At the DFT-r2SCAN level, BaSrMg₂Si₂ (No. 99) shows a nearest neighbours (Mg–Si) of 2.80 Å, a nearest neighbours (Sr–Si) of 3.38 Å and a nearest neighbours (Ba–Si) of 3.42 Å.
According to r²SCAN+U+rVV10, ZnFeI4 (I-4) has a nearest neighbours (Zn–I) of 2.62 Å and a nearest neighbours (Fe–I) of 2.66 Å.
According to DFT-r2SCAN, Cu₆As₄S₉ (No. 1) has a nearest neighbours (As–S) of 2.21 Å and a nearest neighbours (Cu–S) of 2.27 Å.
At the DFT-r2SCAN level, TiIr₂Al₈ (No. 71) shows a nearest neighbours (Ir–Al) of 2.55 Å and a nearest neighbours (Ti–Al) of 2.66 Å.
According to DFT-r2SCAN, ZrTiSn (No. 189) has a nearest neighbours (Ti–Sn) of 2.72 Å and a nearest neighbours (Zr–Sn) of 2.99 Å.
At the r²SCAN+rVV10 level, CeEuP2 (R-3m) shows a nearest neighbours (Ce–P) of 2.87 Å and a nearest neighbours (Eu–P) of 2.98 Å.
According to r²SCAN+rVV10, C₃₀H₁₈N₄O₆ (No. 1) has a nearest neighbours (C–H) of 1.08 Å, a nearest neighbours (O–N) of 1.23 Å, a nearest neighbours (C–N) of 1.33 Å, a nearest neighbours (C–O) of 1.35 Å and a nearest neighbours (C–C) of 1.37 Å.
According to r²SCAN+rVV10, La₃Sb₂Se (No. 71) has a nearest neighbours (La–Se) of 3.15 Å and a nearest neighbours (La–Sb) of 3.20 Å.